When Sm at the Bi position (SmBi) in bismuth metasilicate [Cmc21] is calculated with HSE06 (remark: further charges may be stable; 4f levels left out), the E(2+/0) - E_VBM is 0.67 eV and the E_CBM - E(2+/0) is 3.36 eV.